Computed values

MgTiN2 [R-3m] by r2SCAN shifted to the HSE06 gap => refractive index for 589 nm light polarised normal to the c axis 3.53, c-axis refractive index at 589 nm 2.91